Crystal & Space group & System & Method & Remark & Surface energy [J/m²] \\
\hline
B20 NiSi & P213 & (001) surface, 11.2 Å film & r2SCAN+rVV10 & doubtful: it includes the strain energy of another functional's geometry & 1.16 \\
CsMoFeP$_{2}$(100) surface & I$\bar{4}$m2 & 5.9 Å thick film & PET-OMat-S (machine-learned potential) & - & 0.96 \\
MgCdZn$_{2}$S$_{4}$(11$\bar{2}$0) surface & P3m1 & 9.8 Å thick film & PBE+D3(BJ) & doubtful: it includes the strain energy of another functional's geometry & 0.68 \\
Ga3AlIn2N6 & P31m & (10-10) surface, 14.8 Å film & PBEsol & - & 1.60 \\
NiZnSe$_{2}$(11$\bar{2}$0) surface & R$\bar{3}$m & 5.4 Å thick film & r²SCAN & - & 0.69 \\
MgBi(11$\bar{2}$0) surface & P$\bar{6}$m2 & 7.3 Å thick film & PBEsol & - & 0.38 \\
CdZn$_{4}$Se$_{5}$(100) surface & I$\bar{4}$m2 & 4.1 Å thick film & LDA & doubtful: it includes the strain energy of another functional's geometry & 0.41 \\
beta-Y2Si2O7 & C2/m & (110) surface, 10.8 Å film & r²SCAN & - & 1.12 \\
B27 titanium monosilicide(001) surface & - & 9.9 Å thick film & r²SCAN & - & 2.58 \\
Fe$_{4}$Co(100) surface & C2/m & 5.7 Å thick film & PBEsol & - & 3.07 \\
GeSiO$_{4}$(100) surface & Cmmm & 15.3 Å thick film & PBE & - & 1.01 \\
TiBrCl(100) surface & P4/nmm & 11.0 Å thick film & vdW-DF-C09 & doubtful: it includes the strain energy of another functional's geometry & 0.36 \\
LiCoAs(100) surface & P4/nmm & 9.4 Å thick film & PBE & - & 1.08 \\
silver hydrogen fluoride(10$\bar{1}$0) surface & R$\bar{3}$m & 5.6 Å thick film & PBE & - & 0.22 \\
PdMg$_{3}$(111) surface & Pm$\bar{3}$m & 12.0 Å thick film & LDA & doubtful: it includes the strain energy of another functional's geometry & 1.04 \\
Cd$_{2}$SSe(11$\bar{2}$0) surface & R3m & 4.2 Å thick film & PBE & doubtful: it includes the strain energy of another functional's geometry & 0.32 \\
half-Heusler TaFeSb(110) surface & - & 10.4 Å thick film & r²SCAN & - & 2.23 \\
SrCaGe(001) surface & Pnma & 9.2 Å thick film & PBEsol+D3(BJ) & doubtful: it includes the strain energy of another functional's geometry & 1.01 \\
D03 Fe3Ga & Fm-3m & (110) surface, 4.0 Å film & SevenNet-0 (machine-learned potential) & - & 1.59 \\
Y$_{2}$ScInN$_{4}$(100) surface & I$\bar{4}$m2 & 9.6 Å thick film & PBE & - & 0.86 \\
SrH2 & Fm-3m & (110) surface, 8.3 Å film & r²SCAN & - & 0.53 \\
InGaAs$_{2}$(100) surface & C2 & 21.1 Å thick film & MACE-MPA-0 (machine-learned potential) & - & 0.49 \\
La$_{2}$FeO$_{2}$S$_{2}$(010) surface & C2/m & 3.9 Å thick film & PBEsol & - & 0.85 \\
TiNbO$_{4}$(100) surface & I$\bar{4}$m2 & 7.9 Å thick film & PBE & - & 0.55 \\
PdNiSi$_{2}$(010) surface & Pmn2$_{1}$ & 16.1 Å thick film & RPBE & doubtful: it includes the strain energy of another functional's geometry & 1.41 \\
Si$_{2}$CGe(11$\bar{2}$0) surface & R3m & 5.0 Å thick film & PET-MAD-S 1.6 (machine-learned potential) & doubtful: the cells may differ in a second way, such as a distortion that only some of them made, so their differences needn't come from the stated change & 0.90 \\
TaMo(010) surface & Cmmm & 14.0 Å thick film & EAM (force field) & - & 2.15 \\
cubic scandium mononitride(001) surface & - & 11.3 Å thick film & PBE & - & 1.17 \\
NiSi2 & Fm-3m & (311) surface, 8.1 Å film & MACE-MPA-0 (machine-learned potential) & - & 1.36 \\
monoclinic sodium hydroxide(010) surface & - & 5.1 Å thick film & SevenNet-l3i5 (machine-learned potential) & doubtful & 0.45 \\
V$_{2}$RuFe(110) surface & P4/mmm & 4.1 Å thick film & PBEsol & doubtful & 2.62 \\
sinoite (disilicon dinitride oxide) & - & (010) slab, 11.1 Å thick film & PBEsol & doubtful: it includes the strain energy of another functional's geometry & 2.14 \\